compound; symmetry; method; result
Hf₅Co₄Cu; P4/mmm, No. 123; r²SCAN; formation energy -0.35 eV per atom
CeIrGaH; P4/nmm, No. 129; r²SCAN; volume 16.3 Å³ per atom